{"formula": "tetragonal SrTiO₃", "sg": "I4/mcm, tetragonal", "case": "Cu_{Ti} defect, spin magnetic moments of 1 and 0 μB in charge states +2 and +1, respectively", "xc": "HISS", "remark": "a lower electronic state was found; depends on the cell's size; may include a distortion of the host itself; such values missed their lab check", "relaxation energy (charge +2, from the geometry of charge +1) [eV]": 1.07, "Huang Rhys factor (charge +2, from the geometry of charge +1)": 32, "effective phonon energy (charge +2, along the +2/+1 configuration coordinate) [meV]": 27, "relaxation energy (charge +1, from the geometry of charge +2) [eV]": 1.69, "Huang Rhys factor (charge +1, from the geometry of charge +2)": 53, "effective phonon energy (charge +1, along the +2/+1 configuration coordinate) [meV]": 28}
{"formula": "HfZrO4", "sg": "Pc", "case": "Al on Hf's site, net spin 1 μB at charge 0 and 0 μB at charge -1", "xc": "r²SCAN", "remark": "the same atoms are lower as another defect; from an extrapolated curve; such values missed their lab check", "relaxation energy (charge 0, from the geometry of charge -1) [eV]": 0.95, "Huang Rhys factor (charge 0, from the geometry of charge -1)": 27}
{"formula": "4H-SiC", "sg": "P6₃mc, hexagonal", "case": "chlorine-on-carbon substitution neighboring a vanadium-on-silicon substitution, on the quasi-cubic site of C and the quasi-cubic site of Si, net spin 2 μB at charge +2 and 3 μB at charge +1", "xc": "r²SCAN", "remark": "the spin is unsure; such values missed their lab check", "relaxation energy (charge +2, from the geometry of charge +1) [eV]": 0.63, "Huang Rhys factor (charge +2, from the geometry of charge +1)": 12, "effective phonon energy (charge +2, along the +2/+1 configuration coordinate) [meV]": 48, "relaxation energy (charge +1, from the geometry of charge +2) [eV]": 0.29, "Huang Rhys factor (charge +1, from the geometry of charge +2)": 5.9, "effective phonon energy (charge +1, along the +2/+1 configuration coordinate) [meV]": 39}
{"formula": "wurtzite GaN", "case": "Ca_{Ga}-Mn_{Ga}, spin magnetic moments of 2 and 3 μB in charge states +1 and 0, respectively", "xc": "HISS", "remark": "such values missed their lab check", "relaxation energy (charge +1, from the geometry of charge 0) [eV]": 0.65, "Huang Rhys factor (charge +1, from the geometry of charge 0)": 12, "effective phonon energy (charge +1, along the +1/0 configuration coordinate) [meV]": 50, "relaxation energy (charge 0, from the geometry of charge +1) [eV]": 0.82, "Huang Rhys factor (charge 0, from the geometry of charge +1)": 15, "effective phonon energy (charge 0, along the +1/0 configuration coordinate) [meV]": 52}
{"formula": "α-Al₂O₃", "sg": "R-3c, rhombohedral", "case": "Ga_{Al}-Hᵢ, spin-polarized, total moment 0 μB at charge state +1 and 1 μB at charge state 0, not the lowest-energy structure but a metastable one at charge state +1", "xc": "HISS", "remark": "one charge is never the lowest (negative U); from an extrapolated curve; such values missed their lab check", "relaxation energy (charge 0, from the geometry of charge +1) [eV]": 4.33}
{"formula": "β-Ga₂O₃", "case": "Ca_{Ga}-Hᵢ, Ga site surrounded by 6 O atoms averaging 2.00 Å away, m_tot(q = +1) = 1 μB, m_tot(q = 0) = 0 μB", "xc": "DD-r²SCAN", "remark": "such values missed their lab check", "relaxation energy (charge +1, from the geometry of charge 0) [eV]": 1.22, "Huang Rhys factor (charge +1, from the geometry of charge 0)": 34, "effective phonon energy (charge +1, along the +1/0 configuration coordinate) [meV]": 30, "relaxation energy (charge 0, from the geometry of charge +1) [eV]": 1.46, "Huang Rhys factor (charge 0, from the geometry of charge +1)": 36, "effective phonon energy (charge 0, along the +1/0 configuration coordinate) [meV]": 36}
{"formula": "monoclinic ZrO2", "sg": "P21/c", "case": "Tc on Zr's site, net spin 2 μB at charge -3 and 1 μB at charge -4, in a metastable form at charge -4", "xc": "DD-r²SCAN", "remark": "one charge is never the lowest (negative U); the spin is unsure; from an extrapolated curve; such values missed their lab check", "relaxation energy (charge -4, from the geometry of charge -3) [eV]": 1.07, "Huang Rhys factor (charge -4, from the geometry of charge -3)": 33}
{"formula": "hexagonal La2O3", "sg": "P-3m1", "case": "vanadium (V, which isn't a vacancy) on La's site, net spin 3 μB at charge -1 and 4 μB at charge -2, in a metastable form at charge -1", "xc": "HISS", "remark": "it has rearranged away from the named sites; such values missed their lab check", "relaxation energy (charge -1, from the geometry of charge -2) [eV]": 1.26, "Huang Rhys factor (charge -1, from the geometry of charge -2)": 37, "effective phonon energy (charge -1, along the -1/-2 configuration coordinate) [meV]": 29, "relaxation energy (charge -2, from the geometry of charge -1) [eV]": 1.15, "Huang Rhys factor (charge -2, from the geometry of charge -1)": 33, "effective phonon energy (charge -2, along the -1/-2 configuration coordinate) [meV]": 30}